Computed values

crystal & space group & theory & Kurtz–Perry effective second-harmonic generation coefficient d$_{KP}$ [pm/V] & largest nonlinear optical coefficient d with fundamental and second harmonic polarised in the same direction [pm/V] & Miller coefficient [pm/V] \\
\hline
potassium octafluorotantalate(V) & P6$_{3}$mc, No. 186 & r2SCAN & 0.10 & 0.23 & 0.070 \\
CdZnTe2 & Cm & r2SCAN & 31.1 & 63.2 & 0.113 \\
NbV3O10 & P-4m2 & r2SCAN & 0.34 & 0.47 & 0.004 \\
Bi$_{14}$MoO$_{24}$ & P1, No. 1 & r2SCAN & 1.23 & 2.13 & 0.017 \\
hexagonal calcium monoaluminate & - & r2SCAN & 0.16 & 0.37 & 0.028 \\
Ge$_{4}$SiS$_{6}$ & Cc, No. 9 & r2SCAN & 9.22 & 15.3 & 0.035 \\
Ag$_{2}$B$_{2}$Se$_{3}$S & C2, No. 5 & r2SCAN & 21.4 & 36.3 & 0.065 \\
WMo$_{2}$Se$_{2}$S$_{4}$ & P3m1, No. 156 & r2SCAN & 9.83 & 14.4 & 0.009 \\